Simulation summary

One impact of a neutral 50 eV Ar atom on clean W(110) (incident angle 75° (0° = normal), undeflected path 1.79 Å from one W and 1.24 Å from a second, both in the topmost layer, sample at 0 K) was studied in r2SCAN molecular dynamics (remark: one trajectory, not a mean), where its greatest depth of the Ar (below the host's highest atom, negative above it) equals -1.90 Å, its closest approach of the projectile to any W atom equals 2.04 Å and its greatest recoil energy of any of the slab's W atoms equals 0.24 eV. One impact of a neutral 25 eV Ar atom on H-covered Si(110) with one H adsorbed on each first-layer Si atom (impinging normally, impact parameters 1.30 Å (H, 1.2 Å above the top) and 1.31 Å (Si, at the top), slab 0 K) was studied in r2SCAN molecular dynamics (remark: one trajectory, not a mean), where its greatest depth of the Ar (below the host's highest atom, negative above it) equals 1.16 Å, its closest approach of the projectile to any H atom equals 1.99 Å, its closest approach of the projectile to any Si atom equals 1.78 Å, its greatest recoil energy of any of the slab's Si atoms equals 3.40 eV and its greatest recoil energy of any of the slab's H atoms equals 0.97 eV. Within r2SCAN molecular dynamics, one impact of a neutral 15 eV Ar atom on unpassivated a-Al$_{2}$O$_{3}$ (θ = 0°, aim point 0.1 Å from the topmost Al, impact parameter 0.10 Å to an Al 0.5 Å below the top and 1.69 Å to an O at the top, T = 0 K) (remark: one trajectory, not a mean; a learned potential made the glass) is found to have a greatest depth of the Ar (below the host's highest atom, negative above it) of -0.83 Å, a closest approach of the projectile to any Al atom of 1.59 Å and a closest approach of the projectile to any O atom of 2.14 Å.